Simulation summary

r2SCAN+U gives knorringite (Mg₃Cr₂Si₃O₁₂) a bulk modulus of 164 GPa.
Meep, on r2SCAN with the gap of G₀W₀@r2SCAN gives Bi₂Se₂S in R-3m (gap: G0W0, wavelength: 365, period: 100, width: 30, height: 150) a wire-grid extinction ratio at 365 nm of 49.7 dB and a wire-grid transmittance at 365 nm of 56 %.
HSE06 gives Cu₂AgSnP₇ in P-1 a volume of 18.6 Å³ per atom.
r²SCAN predicts that TmZr₂ in P6/mmm has a volume of 24.9 Å³ per atom.
linear response in r2SCAN gives Zr4N3H in Pm-3m an electron-phonon coupling λ of 0.80.
r²SCAN gives the Ta₂Nb₆O(112) surface in I4/mmm a surface energy of 2.48 J/m².
r2SCAN+rVV10 predicts that Ga₅P₃Se₃ in Pmm2 has a density of 4.64 g/cm³, an energy above competing phases of 5 meV/atom and a cohesive energy of 3.67 eV/atom.
r2SCAN+rVV10 gives NaLiCa4Sb2O2 in I4/mmm a volume of 20.2 Å³ per atom.
r²SCAN predicts that the CoAlO₃(01-12) surface in R3c (spin polarization neglected) (remark: may be polar) has a surface energy of 1.87 J/m².
r²SCAN predicts that the NiIrSi(331) surface in F-43m (spin polarization neglected) has a surface energy of 2.27 J/m².
r2SCAN+U predicts that La₄Gd₄Cu₄ZrTiO₂₀ in P-1 has a largest atomic moment of 6.84 μB, a magnetisation of 0.00 T and a lead of parallel spins over the best other order of -76 meV per magnetic atom.
HSE06 predicts that Sc3IrO6 in R-3 has a calculated band gap of 3.88 eV.
G0W0 with spin-orbit coupling gives GeNb3O3Br8F in P1 a calculated band gap of 1.91 eV.
r2SCAN+rVV10 with independent particles and HSE06's gap, where absorption reaches 1 per μm predicts that KBaPrTeS₂ in Cmcm (remark: 0.77 eV above the gap) has a photon energy at which absorption reaches 1 per μm of 1.99 eV.
r2SCAN+rVV10 gives the BaMgBi₂(118) surface in I4/mmm a work function of 3.44 eV.
r2SCAN+U predicts that MnTi₂O₅ in Cc has a largest atomic moment of 4.01 μB, a magnetisation of 0.00 T and a lead of parallel spins over the best other order of -13 meV per magnetic atom.
HSE06 predicts that Y₅Bi₂O₆F₉ in Pc has a calculated band gap of 4.87 eV.
r²SCAN gives PdBe₂ in Pnma a volume of 10.2 Å³ per atom.
r2SCAN's bands fitted to HSE06's (with spin-orbit coupling) gives CsRhTe₂ in P6₃/mmc (temperature: 600, bands: hse06, doping: 21) a band gap of the bands used, in HSE06 with spin-orbit coupling, negative for an overlap of 0.91 eV.
rev-vdW-DF2 gives NaWN2 in P63/mmc a volume of 11.0 Å³ per atom.
r²SCAN gives CaSc₂O₄ in Fd-3m (temperature: 300) a lattice thermal conductivity along c at 300 K by the Boltzmann equation in r2SCAN of 13.59 W/(m K).
HSE06 predicts that NaAgIn₂Se₄ in R3m has a calculated least direct gap of 1.27 eV.
r²SCAN gives V₅Si₃ in I4/mcm a shear modulus of 135 GPa and a Young's modulus of 331 GPa. Experiment gives it a shear modulus of 101 GPa and a Young's modulus of 257 GPa (D8m).
r2SCAN+rVV10 predicts that the Ba₄PdSb₂(100) surface in I-42d has a surface energy of 0.59 J/m².
a learned potential, on a structure that the potential relaxed and DFT didn't gives AlP in P4₂/mnm a volume by a learned potential, on a structure that it relaxed and DFT didn't of 21.21 Å³ per atom, a formation energy by a learned potential, on a structure that it relaxed and DFT didn't of -0.685 eV per atom and an energy above rivals by a learned potential, on a structure that it relaxed and DFT didn't of 79 meV per atom. When AlP (F-43m) is measured, the formation enthalpy is -39.3 kcal/mol (298 K).
r2SCAN+rVV10 gives CdGeTe₂ in Pnma a bulk modulus of 26 GPa.
Boltzmann equation in PET-MAD, on a structure that the potential relaxed and DFT didn't gives MgGeN₂ in Pna2₁ (temperature: 300) a share of the lattice thermal conductivity that is tunnelling between modes at 300 K by the Boltzmann equation in a learned potential of 0.40 %, a share of the heat-carrying phonons' scattering that is by four-phonon collisions at 300 K by the Boltzmann equation in a learned potential of 1.7 %, a free path beyond which half of the heat is carried at 300 K by the Boltzmann equation in a learned potential of 243.8 nm, a lattice thermal conductivity along a at 300 K by the Boltzmann equation in a learned potential of 61.78 W/(m K), a lattice thermal conductivity along b at 300 K by the Boltzmann equation in a learned potential of 60.38 W/(m K) and a lattice thermal conductivity along c at 300 K by the Boltzmann equation in a learned potential of 67.85 W/(m K).
Boltzmann equation in PET-MAD, on a structure that the potential relaxed and DFT didn't predicts that ZnWN2 in P3m1 (temperature: 300) has a mean lattice thermal conductivity at 300 K by the Boltzmann equation in a learned potential of 27.83 W/(m K), a lattice thermal conductivity in its best direction at 300 K by the Boltzmann equation in a learned potential of 36.75 W/(m K), a lattice thermal conductivity in its worst direction at 300 K by the Boltzmann equation in a learned potential of 9.99 W/(m K), a ratio of the best direction's lattice thermal conductivity to the worst's at 300 K by the Boltzmann equation in a learned potential of 3.68, a mean lattice thermal conductivity with one isotope of each element at 300 K by the Boltzmann equation in a learned potential of 29.78 W/(m K) and a mean width of the phonons, as a share of their frequency, at 300 K by the Boltzmann equation in a learned potential of 1.03 %.
r2SCAN, from the optical spectrum predicts that Li₃MgCu₂Si₂ in P-4m2 has a plasma energy of the free electrons of 5.35 eV.
r2SCAN+D4 gives the Bi₂As₂O₅S(010) surface in P-1 a surface energy of 0.36 J/m².
r2SCAN+U predicts that NiSnO₃ in R-3 has a density of 6.71 g/cm³ and an energy above competing phases of 52 meV/atom.
r2SCAN, with independent particles predicts that MgHf₃N₄ in Pm-3m has a film's extinction coefficient k at 365 nm of 0.12 and a film's refractive index n at 365 nm of 1.99.